Simulation summary

DFT (PBE) run on InGa2AsSb2 [P3m1] finished: computed energy gap = 0.0 eV
rev-vdW-DF2 run on SnGeSeS [Pm, monoclinic], 2 + 2 superlattice finished: cell volume per atom = 24 Å³ per atom